## m-HfO2, Ta_i, total magnetic moment 1 μB for q = -2 and 0 μB for q = -3
HSE06 + one-dimensional multiphonon theory results
remark: one charge is never the lowest (negative U); the carrier changes its orbital on the way; such values missed their lab check badly, and real capture can be far faster
electron capture cross section by direct multiphonon emission at 300 K for the defect in charge state -2: 1.9e-22 cm²
electron capture cross section by direct multiphonon emission at 450 K for the defect in charge state -2: 3.2e-21 cm²
C_n (300 K, direct multiphonon capture, defect charge q = -2 before capture): 1.8e-15 cm³/s
E_σ for electron capture near 300 K, initial charge state q = -2: 0.21 eV

## beta-Si3N4 [P63/m], Au on Si's site, net spin 2 μB at charge +1 and 1 μB at charge 0
HISS + one-dimensional multiphonon theory with HSE06 coupling results
remark: the spin is unsure; such values missed their lab check badly, and real capture can be far faster
hole capture cross section by direct multiphonon emission at 300 K for the defect in charge state 0: 4.6e-15 cm²

## 4H-SiC [P63mc, no. 186], Si_i, total magnetic moment 1 μB for q = +1 and 0 μB for q = 0
DD-r2SCAN + one-dimensional multiphonon theory with HSE06 coupling results
remark: a lower state was found; one charge is never the lowest (negative U); from an extrapolated curve; other routes probably dominate; such values missed their lab check badly, and real capture can be far faster
hole capture cross section by direct multiphonon emission at 300 K for the defect in charge state 0: 5.4e-24 cm²